First-principles data

Compound, Symmetry, Functional, B0 [GPa]
gadolinium rhodium oxide (GdRhO₃), Cmcm, r²SCAN, 212
lithium magnesium germanide (Li₂MgGe), Fm3̄m, r²SCAN, 43